[PBE] Cs2PbSnICl5 [Pmmm]: electron effective mass = 0.25 m_e